DFT results

Within RPBE, the (110) B2 AlPd surface (Pm-3m) (10.9-Å-thick slab) is found to have a density of electronic states g(E) within roughly 0.2 eV on either side of the Fermi level of 0.368 states/eV per atom.
The (010) surface of NiAl3 (Pnma) (3.7 Å film) was studied in optB88-vdW, where its density of electronic states g(E) within roughly 0.2 eV on either side of the Fermi level equals 0.851 states/eV per atom.
Within GGA-PBE, TaTiSiGe (Pmn2₁) is found to have a density of electronic states g(E) within roughly 0.2 eV on either side of the Fermi level of 0.626 states/eV per atom.
Within GGA-PBEsol, the (001) surface plane of rhodium monogermanide (RhGe) (Pnma) (9.7-Å-thick slab) is found to have a density of electronic states g(E) within roughly 0.2 eV on either side of the Fermi level of 0.529 states/eV per atom.
Within GGA-PBEsol, the (100) PdCo₃ surface (Imm2) (5.1-Å-thick slab) is found to have a density of electronic states g(E) within roughly 0.2 eV on either side of the Fermi level of 1.266 states/eV per atom, a degree of spin polarisation around EF of -73.34 % and a highest spin magnetic moment among all atomic sites of 1.926 Bohr magnetons.
Within GGA-PBE, the (010) MoPt2-type Pt₂V surface (9.6-Å-thick slab) is found to have a density of electronic states g(E) within roughly 0.2 eV on either side of the Fermi level of 1.202 states/eV per atom.
the (010) C54 titanium digermanide surface (6.4-Å-thick slab) was studied in r²SCAN+rVV10, where its density of electronic states g(E) within roughly 0.2 eV on either side of the Fermi level equals 0.455 states/eV per atom.
the (110) CsCl-type RuSc surface (11.3-Å-thick slab) was studied in GGA-PBE, where its density of electronic states g(E) within roughly 0.2 eV on either side of the Fermi level equals 0.863 states/eV per atom.
Within GGA-PBE, the (11-20) Ge₂SiC surface (P3m1) (3.6-Å-thick slab) is found to have a density of electronic states g(E) within roughly 0.2 eV on either side of the Fermi level of 0.141 states/eV per atom.
CsCl-type cobalt monosilicide (Pm-3m) was studied in GGA-PBEsol, where its density of electronic states g(E) within roughly 0.2 eV on either side of the Fermi level equals 0.880 states/eV per atom, its mean Fermi velocity ⟨vF⟩ equals 2.439 10⁵ m/s, its degree of spin polarisation around EF equals -54.90 % and its highest spin magnetic moment among all atomic sites equals 0.506 Bohr magnetons.
Within RPBE, rock-salt YBi (Fm-3m) is found to have a density of electronic states g(E) within roughly 0.2 eV on either side of the Fermi level of 0.147 states/eV per atom.
Al₅Ag (C2/m) was studied in optB86b-vdW, where its density of electronic states g(E) within roughly 0.2 eV on either side of the Fermi level equals 0.357 states/eV per atom.
Within r²SCAN+SOC, WNb (Cmmm) is found to have a density of electronic states g(E) within roughly 0.2 eV on either side of the Fermi level of 0.640 states/eV per atom and a mean Fermi velocity ⟨vF⟩ of 7.150 10⁵ m/s.
Within DFT-LDA, cobalt diiodide (CoI₂) (P-3m1) is found to have a density of electronic states g(E) within roughly 0.2 eV on either side of the Fermi level of 0.891 states/eV per atom, a mean Fermi velocity ⟨vF⟩ of 2.347 10⁵ m/s, a degree of spin polarisation around EF of 86.75 % and a highest spin magnetic moment among all atomic sites of 0.847 Bohr magnetons.
Within GGA-PBEsol, the (001) B20 BeAu surface (11.6-Å-thick slab) is found to have a density of electronic states g(E) within roughly 0.2 eV on either side of the Fermi level of 0.212 states/eV per atom.
Within r²SCAN, the (10-10) Sn₂CuCo surface (P-3m1) (6.9-Å-thick slab) is found to have a density of electronic states g(E) within roughly 0.2 eV on either side of the Fermi level of 0.579 states/eV per atom.
Within r²SCAN+rVV10, a nanosheet of Sn₃TaSe₈ (C2/m) (2 ML) (remark: doubtful) is found to have a density of electronic states g(E) within roughly 0.2 eV on either side of the Fermi level of 0.229 states/eV per atom.
the (010) Sn₂NiPt surface (Pnnm) (7.1-Å-thick slab) was studied in GGA-PBE, where its density of electronic states g(E) within roughly 0.2 eV on either side of the Fermi level equals 0.516 states/eV per atom.
Within vdW-DF, the (11-20) WC-type niobium mononitride surface (7.4-Å-thick slab) is found to have a density of electronic states g(E) within roughly 0.2 eV on either side of the Fermi level of 0.571 states/eV per atom.
Within GGA-PBEsol, the (110) AlGaNiPd surface (P4mm) (4.2-Å-thick slab) is found to have a density of electronic states g(E) within roughly 0.2 eV on either side of the Fermi level of 0.598 states/eV per atom.
Within GGA-PBEsol, Heusler SnAg₂Li is found to have a density of electronic states g(E) within roughly 0.2 eV on either side of the Fermi level of 0.228 states/eV per atom and a mean Fermi velocity ⟨vF⟩ of 12.15 10⁵ m/s.
Within GGA-PBEsol, the (001) Bi₂Ca surface (Cmcm) (11.3-Å-thick slab) is found to have a density of electronic states g(E) within roughly 0.2 eV on either side of the Fermi level of 0.617 states/eV per atom.
Within GGA-PBEsol, MnCoCuAl (P4mm) (remark: not the ground state) is found to have a density of electronic states g(E) within roughly 0.2 eV on either side of the Fermi level of 0.482 states/eV per atom, a mean Fermi velocity ⟨vF⟩ of 4.374 10⁵ m/s, a degree of spin polarisation around EF of -3.88 % and a highest spin magnetic moment among all atomic sites of 3.349 Bohr magnetons.
the (110) MoSi2-type AlCr₂ surface (6.2-Å-thick slab) was studied in GGA-PBEsol (remark: doubtful), where its density of electronic states g(E) within roughly 0.2 eV on either side of the Fermi level equals 0.833 states/eV per atom.
Within GGA-PBEsol, a (100)-oriented slab of Au₃Pd₂ (film thickness ~8 Å, {211}-oriented with respect to the parent cubic axes) (remark: doubtful) is found to have a density of electronic states g(E) within roughly 0.2 eV on either side of the Fermi level of 0.566 states/eV per atom.
the (010) MoW₂N₃ surface (Cm) (8.6-Å-thick slab) was studied in r²SCAN+D3(BJ)-ATM, where its density of electronic states g(E) within roughly 0.2 eV on either side of the Fermi level equals 0.475 states/eV per atom.
Ti₂CN (Pmmn) was studied in GGA-PBE, where its density of electronic states g(E) within roughly 0.2 eV on either side of the Fermi level equals 0.288 states/eV per atom.
Within r²SCAN, the (010) RuTiO₄ surface (Cmmm) (10.0-Å-thick slab) is found to have a density of electronic states g(E) within roughly 0.2 eV on either side of the Fermi level of 0.260 states/eV per atom, a degree of spin polarisation around EF of -90.02 % and a highest spin magnetic moment among all atomic sites of 1.176 Bohr magnetons.
A nanosheet of 1T-tantalum(IV) selenide (P-3m1) (1 layer thick) was studied in LDA (VWN), where its density of electronic states g(E) within roughly 0.2 eV on either side of the Fermi level equals 0.620 states/eV per atom.
A (100)-oriented slab of TiTaSi₂ (around 10 Å in thickness, indices relative to the ordered structure's axes, outermost Ti exchanged for Nb) was studied in DFT-LDA, where its density of electronic states g(E) within roughly 0.2 eV on either side of the Fermi level equals 0.661 states/eV per atom.
the (100) MnNbBaAs₂ surface (I-4m2) (6.0-Å-thick slab) was studied in GGA-PBEsol, where its density of electronic states g(E) within roughly 0.2 eV on either side of the Fermi level equals 0.584 states/eV per atom and its highest spin magnetic moment among all atomic sites equals 3.222 Bohr magnetons.
Within r²SCAN, the (100) BiCuOTe surface (P4/nmm) (6.0-Å-thick slab) (remark: doubtful) is found to have a density of electronic states g(E) within roughly 0.2 eV on either side of the Fermi level of 0.175 states/eV per atom.